Computed values

Calculations on B2BaO6Pb in #148 with r2SCAN shifted to the HSE06 gap yield a refractive index perpendicular to the c axis at 589 nm of 1.93 and a nc(589 nm) of 1.80.
With r2SCAN+U, we obtain for Li4ScCrO6 in C2 an average electron effective mass of 4.30 m_e.
Calculations on Fe3TiV2 in #123 with r2SCAN meta-GGA yield an unscreened Drude plasma frequency ħω_p of 4.87 eV, a minimum principal-axis bare plasma energy ħω_p,min of 4.71 eV, a first (lowest) plasmon energy of 15.78 eV, a solar absorptance αs (opaque) of 42 %, a T_vis of a 10 nm film of 25 % and a hyperbolic spectral bandwidth Δ(ħω) of 0.00 eV.
With r2SCAN meta-GGA, we obtain for Bi2O12S3 in #15 an average electron effective mass of 2.50 m_e.
With r2SCAN meta-GGA, we obtain for AlNi2Zr in #225 (remark: metallic, and in good metals electrons carry most of the heat) a Wiedemann–Franz electronic thermal conductivity at 300 K of 13 W/m-K, a bulk modulus divided by modulus of rigidity of 4.57, a longitudinal sound velocity of 5.52 km/s, a sound velocity vT (shear mode) of 2.27 km/s, an average elastic wave velocity vm of 2.57 km/s, a θ_Debye of 317 K and a minimum lattice thermal conductivity of 0.96 W/m-K. Measurements on AlNi2Zr (Fm-3m) find a Debye temperature of 276 K (Heusler).
Calculations on MnNb2V3 in #194 with r2SCAN + SOC yield a magnetic anisotropy energy density of -0.80 MJ/m³ and a magnetocrystalline anisotropy energy of -0.44 meV per magnetic atom.
With r2SCAN meta-GGA, we obtain for Co5Ti6Zn in #71 a bulk resistivity times mean free path along the axis where the product is largest of 16.5 ×10⁻¹⁶ Ω m² and a transport spin polarization of 46 %.
Calculations on Sr2HgBi2 in Cmc21 with r2SCAN+rVV10 yield a ΔHf of -0.84 eV atom⁻¹.
With r2SCAN meta-GGA, we obtain for Ru2CuZn9 in P4/mmm a Drude plasma energy ħΩ_p of 3.89 eV, a Fermi velocity vF (rms) of 4.49 ×10⁵ m/s, a bulk resistivity × electron mean free path of 17.3 ×10⁻¹⁶ Ω m², a smallest intraband plasma frequency of 2.52 eV, a highest plasma frequency ωp in any direction of 4.42 eV and a ρλ product along the best axis of 14.1 ×10⁻¹⁶ Ω m².
Calculations on GeRh2Sr2 in #43 with r2SCAN meta-GGA yield a partial DOS of Sr 4d states at EF per eV and Sr atom of 0.24, a partial DOS of Rh 4d states at EF per eV and Rh atom of 0.41, a partial DOS of Ge 4s states at EF per eV and Ge atom of 0.028 and a partial DOS of Ge 4p states at EF per eV and Ge atom of 0.49.
Calculations on SrMnOS in Pnma with r2SCAN shifted to the HSE06 gap yield a n∞ of 2.07, a high-frequency dielectric constant ε∞ of 4.30, a refractive index at 589 nm of 2.15, a zero-frequency electronic birefringence Δn(0) of 0.111, a birefringence at 589 nm of 0.139 and an Abbe number of 18.
Calculations on Na2MnVSe4 in P2/m with r2SCAN meta-GGA yield a μ_Mn of 3.99 μ_B and a μ_V of 1.95 μ_B.
Calculations on Sr3Cu4As4 in P-3m1 with r2SCAN meta-GGA yield a reflectance at 450 nm of 31 %, a reflectance at 550 nm of 41 %, a reflectance at 633 nm of 35 % and a reflectance at 650 nm of 33 %.
With r2SCAN meta-GGA, we obtain for HfTi4Cu in P4/mmm a minimum Ti–Cu interatomic distance of 2.69 Å, a shortest Ti–Ti distance of 2.84 Å and a shortest Hf–Hf distance of 2.94 Å.
Calculations on As2Rh9Sn3Y3 in #189 with r2SCAN meta-GGA yield an Y 4d electron count per atom (filled states) of 2.0, an Y 4d-band center vs. EF (occupied states) of -3.08 eV, a Rh 4d electron count per atom (filled states) of 8.4, a Rh 4d-band center vs. EF (occupied states) of -2.79 eV, a Sn 5s electron count per atom (filled states) of 1.3 and a Sn 5s-band center vs. EF (occupied states) of -8.55 eV.
Calculations on Br6IrK2Tl in #148 with r2SCAN+rVV10 yield an average volume per atom of 32.1 Å³ per atom.
With HSE06 hybrid DFT, we obtain for MgV2Br6 in C2/m a theoretical bandgap energy of 4.11 eV.
Calculations on Al4Ca2IrPd in #38 with r2SCAN meta-GGA yield an ε2 at 3 eV excluding the intraband (Drude) term of 9.7 and an ε2 at 5 eV excluding the intraband (Drude) term of 5.2.
With r2SCAN meta-GGA, we obtain for Bi2InPd9 in #123 an average atomic basin volume of palladium from Bader analysis of 16.6 Å^3, an average atomic basin volume of indium from Bader analysis of 14.9 Å^3 and an average atomic basin volume of bismuth from Bader analysis of 18.6 Å^3.
Calculations on SmRh6Ge4 in P-6m2 with r2SCAN meta-GGA yield an elastic tensor component C11 of 302 GPa, an elastic tensor component C12 of 133 GPa, an elastic tensor component C13 of 154 GPa, an elastic tensor component C33 of 277 GPa and an elastic tensor component C44 of 96.4 GPa.
With r2SCAN+rVV10, we obtain for ordered Y2SbTe0.5Se0.5 in #10 an average volume per atom of 28.0 Å³ per atom.
Calculations on WRuIr2 in Cmcm with r2SCAN meta-GGA yield an average volume per atom of 14.3 Å³ per atom.
With r2SCAN meta-GGA, we obtain for F8O5Y6 in #1 an average volume per atom of 13.1 Å³ per atom.
With r2SCAN meta-GGA, we obtain for InLa6Zn in #139 a mean atoms-in-molecules (AIM) charge on La of 0.45 e, a mean atoms-in-molecules (AIM) charge on Zn of -1.17 e and a mean atoms-in-molecules (AIM) charge on In of -1.54 e.
With r2SCAN meta-GGA, we obtain for ordered BaIn2Ga1.5Al0.5 in #115 an ε2 at 0.5 eV excluding the intraband (Drude) term of 47, an ε2 at 0.75 eV excluding the intraband (Drude) term of 30, an ε2 at 1 eV excluding the intraband (Drude) term of 22, an ε2 at 1.25 eV excluding the intraband (Drude) term of 27, an ε2 at 1.5 eV excluding the intraband (Drude) term of 27 and an ε2 at 2 eV excluding the intraband (Drude) term of 27.
Calculations on EuH9Re in #63 with r2SCAN meta-GGA yield an energy above the ground-state hull of 0.0 meV per atom, a cohesive energy (E_coh) of 3.10 eV atom⁻¹, a ρ_calc of 5.98 g cm⁻³ and an energy of formation including the spin-orbit interaction of -0.291 eV atom⁻¹.
Calculations on Al5La2Pd3 in #72 with r2SCAN meta-GGA yield a minimum Pd–Al interatomic distance of 2.54 Å and a minimum La–Pd interatomic distance of 3.19 Å.
Calculations on O6PmSbTi in #163 with r2SCAN meta-GGA (remark: 4f levels left out) yield a theoretical bandgap energy of 3.54 eV.
With r2SCAN+rVV10, we obtain for C11H16Cl2N2O2Zn in #2 a ΔHf of -0.33 eV atom⁻¹.
Calculations on In5Pt2Y in #71 with r2SCAN meta-GGA yield a bulk resistivity times mean free path along the axis where the product is largest of 21.2 ×10⁻¹⁶ Ω m².
Calculations on HfPt12Sn3 in #123 with r2SCAN meta-GGA yield an ε2 at 3 eV excluding the intraband (Drude) term of 21 and an ε2 at 5 eV excluding the intraband (Drude) term of 8.9.
Calculations on Y3Mg3IrCu2 in P-62m with r2SCAN meta-GGA yield a Drude plasma energy ħΩ_p of 3.42 eV, a Fermi velocity vF (rms) of 3.27 ×10⁵ m/s, a bulk resistivity × electron mean free path of 15.3 ×10⁻¹⁶ Ω m², a smallest intraband plasma frequency of 2.70 eV, a highest plasma frequency ωp in any direction of 4.52 eV and a ρλ product along the best axis of 9.58 ×10⁻¹⁶ Ω m².